DFT results

Crystal & Space group & Case & lab value & Method & Remark & Ionization potential [eV] \\
\hline
ordered Hf0.5Ti0.5O2 & I-4m2 & (100) slab, thickness t = 3.9 Å & - & GGA-PBE & - & 7.21 \\
Janus SnSSe & P3m1 & freestanding sheet, 4 monolayers & - & DFT-LDA & doubtful & 5.91 \\
GeAsSe & - & freestanding sheet & - & GGA-PBEsol & - & 5.69 \\
Sb2Se2Te & - & Si(Sb) (next to 6 Se) in a sheet, doped with 7.14% silicon, biaxially strained in-plane by -1.6% & - & HSE & doubtful: differences from other cells or methods may come from unequal k-meshes, smearings or other settings & 5.20 \\
ordered Ga0.5Al0.5P & R3m & (11-20) slab, thickness t = 11.7 Å & - & LAK & - & 5.97 \\
ordered GaTe0.5Se0.25S0.25 & - & freestanding sheet & - & HSE06+D3(BJ) & doubtful & 6.00 \\
ordered Si0.5Ge0.5 & R-3m & (0001) slab, film thickness: 12.8 Å, termination: H & - & HSE06@PBE & - & 4.90 \\
ZrSn3S8 (zirconium tin sulfide) & C2/m & freestanding sheet, 2 monolayers & - & rev-vdW-DF2 & - & 6.74 \\
SrCdSnH2 (strontium cadmium tin hydride) & P3m1 & (11-20) slab, thickness t = 11.9 Å & - & RPBE & - & 3.89 \\
rock-salt cesium chloride & Fm-3m & (110) slab, thickness t = 9.8 Å & CsCl (Pm-3m): ionisation energy 7.71 eV (photoelectric threshold) & HSE & - & 6.46 \\
Si2CGe & P3m1 & (11-20) surface, 6.8 Å film & - & DFT-LDA & - & 4.66 \\
4H-SnS2 & P63mc & sheet, 2 layers & SnS2 (P-3m1): ionisation energy 6.44 eV (single crystal, 300 K, slight surface contamination, possible band bending, XPS) & PBEsol+D3(BJ) & - & 6.78 \\
YBi3O4Cl4 & - & sheet & - & GGA-PBEsol & doubtful & 6.97 \\
Li3PSe4 & I-42m & (100) surface, 11.9 Å film & - & RPBE+D3 & - & 5.27 \\
Pb2ZrTiO6 & Amm2 & (010) surface, 8.0 Å film & - & r²SCAN & - & 5.64 \\
MgZnSe2 & P63mc & (10-10) surface, 10.6 Å film & - & vdW-DF-cx & - & 6.19 \\